First-principles data

When a (100) slab of Co5V (Cmmm) (8.7 Å thick layer) is calculated with MACE-MPA-0 (machine-learned potential), the surface energy σ is 2.82 J m-2.
When the (010) surface of Mg2ZrIr3 (Cmmm) (13.4 Å film) is calculated with HSE06 (remark: doubtful: it includes the strain energy of another functional's geometry), the surface energy σ is 2.42 J m-2.
When a (100) slab of CuMoTi6 (I4/mmm) (8.6 Å thick layer) is calculated with SOGGA (remark: doubtful: it includes the strain energy of another functional's geometry), the surface energy σ is 2.05 J m-2.
We ran r2SCAN on a (001) slab of WGe2 (Pnma) (4.3 Å thick layer) and found that its surface energy σ is 1.83 J m-2.
We ran PET-OMat-S (machine-learned potential) on a (11-20) slab of Ni4Pt3 (R3m) (4.0 Å thick layer) and found that its surface energy σ is 2.10 J m-2.
When a (110) slab of NbTaVC3 (I4mm) (8.7 Å thick layer) is calculated with PBEsol, the surface energy σ is 1.64 J m-2.
When the (110) surface of Nb2WCrC2 (P4mm) (6.7 Å film) is calculated with r2SCAN, the surface energy σ is 2.27 J m-2.
We ran r2SCAN on a (001) slab of CuScBaTe3 (P2_1/m) (9.2 Å thick layer) and found that its surface energy σ is 0.31 J m-2.
We ran r2SCAN on a (010) slab of Al2AgMgSr (Imm2) (9.0 Å thick layer) and found that its surface energy σ is 0.91 J m-2.
We ran PET-OMat-S (machine-learned potential) on a (010) slab of Ir5Ti6 (Cmmm) (19.0 Å thick layer) and found that its surface energy σ is 1.83 J m-2.
When a (010) slab of Cu2Mg2Ca (Cmc2_1) (9.0 Å thick layer) is calculated with PBEsol, the surface energy σ is 0.66 J m-2.
We ran PBEsol on the (101) surface of Zr4Mn (I4/m) (8.9 Å film) and found that its surface energy σ is 2.06 J m-2.
We ran r2SCAN on a (010) slab of Pb5S2SeTe2 (C2/m) (4.4 Å thick layer) and found that its surface energy σ is 0.20 J m-2.
We ran LDA on a (100) slab of BiKO2 (C2/c) (15.9 Å thick layer) (remark: doubtful: it includes the strain energy of another functional's geometry) and found that its surface energy σ is 0.51 J m-2.
When a (100) slab of AlZn2SrSi (I4mm) (10.6 Å thick layer) is calculated with SG4 (remark: doubtful: it includes the strain energy of another functional's geometry), the surface energy σ is 1.05 J m-2.
We ran LDA on a (110) slab of InSb-IV (Cmcm) (4.3 Å thick layer) (remark: doubtful: it includes the strain energy of another functional's geometry) and found that its surface energy σ is 0.57 J m-2.